{"compound": "Au4Bi4O4Se3S", "space_group": "Imm2", "method": "SevenNet-l3i5 (machine-learned potential)", "highest Gamma-point phonon wavenumber of the calculated cell [cm^-1]": 433.4, "E_mix (ref. AuBiOS and AuBiOSe, both Cmme) [meV per atom]": 1.994}